Q: What does MACE-MPA-0 (machine-learned potential) give for HfTi2N3 (P2/m)?
A: The average volume per atom is 10.4 Å3/atom.